Within DFT (r2SCAN), the magnesium titanium oxide MgTi2O2 (R-3m, rhombohedral) is found to have a mass per unit volume of 4.59 g/cc, a cohesive energy (E_coh) of 5.68 eV atom⁻¹ and a DOS at the Fermi level of 0.296 per eV per atom.
Within DFT (r2SCAN), RbKLuYO4 (Pmma) is found to have a mass per unit volume of 5.82 g/cc, an energy above the lowest-energy combination of other phases of 8 meV atom⁻¹ and a cohesive energy (E_coh) of 5.65 eV atom⁻¹.